Formula, Symmetry, System, Functional, Average DOS within approximately ±0.4 eV of the Fermi level [states/eV per atom]
Mo3Ru5, Pmm2, "lead atom occupying a molybdenum lattice site (next to 4 Mo and 8 Ru), 1-in-12 substitution, +3% biaxial epitaxial strain on (001), i.e. {10-10} referred to the hexagonal parent cell", PBE, 0.968